At the r²SCAN+rVV10 level, the removal of one surface atom as SiS(g) on rearranged bare-surface C54-TiSi$_{2}$(001) with 7.7 S atoms per nm² adsorbed (1.57 nm² cell) (remark: not checked against measurements; a rebuilt layer, which a real surface needn't reach; an upper bound) shows a removal energy at the easiest site found, with any ligands taken from the surface of 3.30 eV.

At the optB88-vdW//rev-vdW-DF2 level, the reaction Al(dmap)(CH3)2* → Al(CH3)2* + dmap* on Cu(111) (dmap: 1-dimethylamino-2-propoxide) (remark: this method puts whole depositions too far uphill) shows a reaction energy with each species adsorbed separately of 0.93 eV.

At the ωB97M-V//ωB97X-D3(BJ) level, the reactant complex of the gas-phase ligand exchange Rh(acac)(cod) + Al(CH3)2Cl → Rh(cod)Cl + Al(acac)(CH3)2 (singlet; acac: acetylacetonate, cod: 1,5-cyclooctadiene) (remark: not checked against measurements) shows an enthalpy at 298 K with respect to the infinitely separated reactants of -100.5 kJ mol⁻¹.

At the rev-vdW-DF2 level, the reaction Cu(P(CH3)3)(acac)(g) + 3 Al(CH3)3(g) → CuAl2(s) + Al(acac)(CH3)2(g) + P(CH3)3(g) + 7 CH3(g) (acac: acetylacetonate) (remark: this method missed its lab check, putting depositions too far uphill) shows an electronic reaction energy ΔE$_{r}$ of 9.71 eV, a free energy change of the reaction at 200 °C, 1 bar of each gas of 6.13 eV, a free energy change of the reaction at 300 °C, 1 bar of each gas of 5.51 eV and a free energy change of the reaction at 400 °C, 1 bar of each gas of 4.89 eV.

At the HSE06 on r²SCAN geometries level, an In atom (with a share of the trapped electrons; neighbours O at 2.16, 2.21, 2.21 and 2.35 Å; nearest metal In at 3.00 Å; 1.96 Å from the defect) at an O vacancy (charge 0; the missing O was bonded to 4 In; nearest metals In at 1.7 Å, In at 2.0 Å, In at 2.5 Å, In at 2.9 Å and Zn at 3.7 Å) in amorphous multicomponent oxide with In, Ga and Zn cations in a mole ratio of 10:1:1 (remark: such values missed their lab check, which had only other elements; a learned potential made the glass; the sign means little, as η is near 1) shows a ¹¹⁵In quadrupolar coupling constant C_Q of 282 MHz and an asymmetry η$_{Q}$ of the quadrupole coupling tensor of 0.99.

At the r2SCAN meta-GGA level, an In atom (bonded to 5 O; to 6 O without the defect; 2.63 Å from the defect) at an O vacancy holding two H (charge 0; as two H on metals; the missing O was bonded to 4 In; nearest metals In at 1.9 Å, In at 2.1 Å, In at 2.4 Å, In at 2.6 Å and In at 3.4 Å) in amorphous indium-zinc oxide (2:1 In:Zn) (remark: such values missed their lab check, which had only other elements; a learned potential made the glass; the sign means little, as η is near 1) shows a ¹¹⁵In quadrupolar coupling constant C_Q of 198 MHz and an asymmetry η$_{Q}$ of the quadrupole coupling tensor of 0.97.

At the harmonic transition-state theory on rev-vdW-DF2 level, the decomposition of chemisorbed or physisorbed CHOH to surface-bound HCO and H on Al/Ru-terminated RuAl(110) (remark: this method missed its lab check on barriers; further bonds break past the saddle) shows a log10 k$_{fwd}$ (s⁻¹) at 200 °C of 7.5, a log10 k$_{fwd}$ (s⁻¹) at 300 °C of 8.6, a log10 k$_{fwd}$ (s⁻¹) at 400 °C of 9.3 and a log10 k$_{b}$ (s⁻¹ per site, unit coverages) at 300 °C of -0.1.

According to PBEsol on r²SCAN geometries, Sn dissolved in hexagonal tungsten carbide in P-6m2, hexagonal (rich limits set by the pure elements or spontaneous vacancies, ignoring other compounds) (remark: not checked against measurements) has a W-rich equilibrium activation enthalpy of interstitial diffusion, with its most stable site as the zero of energy of 10.44 eV and a C-rich equilibrium activation enthalpy of interstitial diffusion, with its most stable site as the zero of energy of 10.94 eV.

At the r²SCAN on HSE06 geometries level, the Mg$_\text{Hf}$-Vac$_\text{O}$ associate in ferroelectric orthorhombic hafnium oxide (charge +1, spin 1/2, on the O site with 3 Hf at a mean 2.10 Å, about C1 symmetry, nucleus: O with 1 Mg at 2.06 Å and 3 Hf at 2.10 to 2.21 Å, 2.86 Å from the atom with the most spin) (remark: this charge is never the stable one; the electron may be partly the host's own; the sign means little, as η is near 1) shows a ¹⁷O NQCC of 1.27 MHz.

At the r2SCAN meta-GGA level, an In atom (with a share of the trapped electrons; neighbours O at 2.10, 2.13, 2.21 and 2.22 Å; nearest metal Zn at 3.00 Å; 1.62 Å from the defect) at an O vacancy (charge 0; the missing O was bonded to 2 In and 2 Zn; nearest metals In at 1.6 Å, In at 1.8 Å, Zn at 2.3 Å, Zn at 2.5 Å and Zn at 3.2 Å) in amorphous multicomponent oxide with In, Ga and Zn cations in a mole ratio of 3:1:1 (remark: not checked against measurements; a learned potential made the glass; includes a lasting rearrangement of the glass; with the core hole its sign may differ) shows an In 1s XPS binding energy shift (initial-state approximation) referenced to the mean of all In sites in the defect-free film of 0.19 eV and a change in the atom's initial-state In 1s binding energy on introducing the defect of 0.69 eV.

At the HSE06-D3(BJ)//r²SCAN+rVV10 level, the reaction Sn-O-H* + ZnEt2 → Sn-O-ZnEt* + C2H6 (next cycle's ligand exchange; following O-H* + SnCl4 → O-SnCl3* + HCl and then O-SnCl3* + H2O → O-SnCl2(OH)* + HCl and then O-SnCl2(OH)* + H2O → O-SnCl(OH)2* + HCl and then O-SnCl(OH)2* + H2O → O-Sn(OH)3* + HCl; the grafted Sn is bonded to one O and one OH of the surface) on (101) surface of α-cristobalite SiO$_{2}$ with 4.9 Q³ silanols per nm² (1.63 nm² cell) (remark: not checked against measurements; the starting surface has a lower form) shows an initial-state adsorption energy ΔE$_{ads}$ (negative if energetically favourable) of -0.83 eV, a ΔE$_{rxn}$ (separated reactants → separated products) of -1.39 eV, an overall reaction energy at the most favourable site found (isolated reactants → isolated products) of -1.57 eV, a ΔE$_{rxn}$ from separated reactants to products still adsorbed on the surface of -1.67 eV and a ΔE for desorption of the volatile product of 0.28 eV.

According to HSE06 ΔSCF on r²SCAN+rVV10 geometries, a surface Al atom (bonded to F and 4 O, and to O of the adsorbate; 1.8 Å below the adsorbate-free surface's top heavy atom) beside intact adsorbed W(CO)6 on amorphous Al2O3 with 7.2 F per nm² (coverage 0.90 per nm²) (remark: its lab check passed, but had no case like this; one small patch, and a learned potential made the glass; the surface is metastable, as it has a lower form) has a binding energy offset of the aluminum 2p3/2 photoemission peak from the substrate's own peak of 0.73 eV.

At the rev-vdW-DF2 level, the reaction Al(iPr-amd)(CH$_{3}$)* → Al(CH$_{3}$)* + iPr-amd* on Al-terminated Ni$_{2}$Al$_{3}$(10-11) (iPr-amd: N,N'-diisopropylacetamidinate) (remark: DFT didn't follow the whole path) shows an Al-N bond length in the transition state (breaking bond) of 3.28 Å, a TS imaginary mode frequency with a frozen slab (absolute value) of 46 cm^-1, a net adsorbate charge at the transition state from Bader analysis of -2.57 e and a ZPVE correction to the forward barrier height of -0.04 eV.

According to RPBE//r²SCAN+rVV10, the etch step (*Si)SiH3 + *Ge-H → *Si-*Ge + SiH4(g) (SiH4 leaving, with a neighbour's H; once the site has reacted with 2 H2) on Si$_{0.5}$Ge$_{0.5}$(100)-(2×1):H (one H per dimer atom) (at the Si that starts bonded to H at 1.48, H at 1.49, H at 1.49 and Si at 2.35 Å, whose 2.35 Å bond breaks, 1.22 nm² cell) (remark: r2SCAN+rVV10 missed its lab check on barriers; a lower path may exist; one random arrangement of the alloy) has a reaction barrier of 1.79 eV and a maximum energy increase from any state to any later state along the reaction path, counting desorption of 1.79 eV.

According to rev-vdW-DF2//r²SCAN+rVV10, the etch step (*Ge)(*Si)(*SiCl)SiCl + Cl(g) → (*Ge)(*SiCl)SiCl2 + *Si• (Cl• breaking the Si-Si back bond; Ge in place of one of the site's Si neighbours) on Si(100)-(2×1), with one Cl on each dimer atom (1.18 nm² cell) (remark: not checked against measurements; without the halogen atom's spin-orbit coupling) has an initial-state adsorption energy E$_{ads}$ (negative values indicate binding) of -0.41 eV and a reaction energy with the separated reactants as the zero of energy of -1.47 eV.

According to r²SCAN-D4/SMD//B3LYP-D4, the H$_{3}$PO$_{4}$/H$_{3}$O⁺ pathway for Si–N cleavage of the SiO_xN_y model cluster Si(OSiH$_{3}$)$_{2}$(NH$_{2}$)-NHSiH$_{3}$ in water (3 further explicit waters, etchant at 1 mol/L, its parts already together, associative path) (remark: this method missed its lab check) has a free energy of the product complex with respect to the isolated reactants at 25 °C of -54.9 kJ mol⁻¹.

According to DFT (PBEsol), monoclinic (P21/c) Hf0.25Zr0.75O2 with Y on 12.5% of the cation sites and compensating vacancies on 3.12% of the O sites (stress-free, one quasi-random Zr21Hf7Y4O62 cell) (remark: not checked against measurements; a more distorted form of the stress-free polar phase is lower) has an energy referenced to the polar Pca21 structure of -46.2 meV per formula unit.

According to transition-state theory with Eckart tunneling on PW6B95-D3(BJ)//ωB97X-D3(BJ), the gas-phase abstraction MoH2(EtCp)2 + OH → MoH2(cyclo[C(CH2CH2)CHCHCHCH])(EtCp) + H2O (remark: not checked against measurements) has a log₁₀ of the rate coefficient in cm³ molecule⁻¹ s⁻¹ at 100 °C in the high-pressure limit of -12.1, a log₁₀ of the rate coefficient in cm³ molecule⁻¹ s⁻¹ at 200 °C in the high-pressure limit of -12.2, a log₁₀ of the rate coefficient in cm³ molecule⁻¹ s⁻¹ at 300 °C in the high-pressure limit of -12.2 and a log₁₀ of the rate coefficient in cm³ molecule⁻¹ s⁻¹ at 400 °C in the high-pressure limit of -12.2.

According to rev-vdW-DF2, HCOOH* → COOH* + H* on Ir(100) (remark: this method missed its lab check) has an activation energy from the adsorbed reactant of 0.38 eV and a transition-state energy relative to the gas-phase reactant of -0.47 eV.

According to r²SCAN on HSE06 geometries, Mg on C's site next to S on C's site in C in Fd-3m (charge -1, spin 1/2, about Cs symmetry, nucleus: S with 3 C at 1.71 to 1.84 Å and 1 Mg at 2.12 Å, part of the defect and with the most spin) (remark: this charge is never the stable one; probably depends on the cell's size) has a Voronoi spin population of the atom of 0.214 electrons.

At the HSE06 hybrid DFT level, the point defect Fe$_\text{B}$ in c-boron nitride (charge -1, spin 2, about D2d symmetry, nucleus: Fe with 4 N at 1.84 Å, part of the defect and with the most spin) (remark: transition-metal guests' couplings missed their lab check; the orbital term is left out, and may be large) shows an isotropic hyperfine constant a of iron-57 of -10.9 MHz and an iron-57 axial hyperfine constant (A∥ − A$_{iso}$)/2 of 5.65 MHz.

At the B2GP-PLYP-D3(BJ)//ωB97X-D3(BJ) level, the gas-phase dissociative electron attachment e⁻ + NbPhCl4 → NbCl4⁻ + Ph (remark: not checked against measurements) shows a thermodynamic threshold (T = 0 K) of -0.13 eV.

At the r²SCAN with half a core hole level, an O atom (neighbours Zn at 1.97 Å (which has 4 O), Ga at 2.02 Å (5 O), Zn at 2.10 Å (5 O), In at 2.16 Å (6 O)) in amorphous In-Ga-Zn oxide (In:Ga:Zn = 1:3:6) (defect-free, quenched sample 5, 1 eV broadening, energy scale calibrated to ZnO's measured peak) (remark: such values missed their lab check; a learned potential made the glass) shows an oxygen K-edge XAS onset (0.25 Mb cross-section threshold) of 531.54 eV, an intensity-weighted mean energy of the O K-edge absorption (528–548 eV) of 538.94 eV, a position of the 1st of 2 absorption peaks at the O K edge of 534.5 eV and an O K-edge photoabsorption peak location (no. 2 of 2) of 539.9 eV.

According to rev-vdW-DF2, the band of the O-H stretch of hydrogen-bonded OH bonded to Ga and In (one mode per cell) at the reacting site after the step O-MoO2Cl* + H2O → O-MoO2(OH)* + HCl (earlier: MoO2Cl2 binds at O-H and loses Cl as HCl) on OH-terminated amorphous InGaZnO$_{4}$ (6.9 OH nm⁻²) (1.2 nm² cell) (remark: one small patch, and a learned potential made the glass; the product may have lower forms) has an avg. bond length (stretching bonds) of 0.985 Å.